DFT results

1. tetragonal CeNi₂Sn₂ (No. 139): r2SCAN meta-GGA formation energy -0.48 eV/atom
2. orthorhombic SiC (No. 55): GGA-PBE calculated bandgap 2.46 eV; vs experiment: SiC (6H, P63mc): band gap = 2.86 eV (300 K)
3. cubic CaMnO₂ (No. 227), double counting: following, kelvin: 600: PBEsol+DMFT at 600 K, paramagnetic DMFT band gap in the paramagnetic phase 4.4 eV, largest long-lived local moment along one axis in paramagnetic DMFT 4.9 Bohr magnetons, largest instantaneous local magnetic moment along one axis from DMFT 4.87 Bohr magnetons
4. tetragonal NaRhP (No. 129), spin-restricted: r2SCAN meta-GGA formation energy -0.69 eV/atom